First-principles data

Compound, Theory, Distance to the nearest Ir atom at the step's foot [angstrom], Bader charge at the step's foot [e], Magnitude of the Hirshfeld spin moment at the step's foot [Bohr magnetons]
single Ir adatom at a B-type step on Ir(111), r2SCAN+rVV10, 2.52, -0.08, 0.16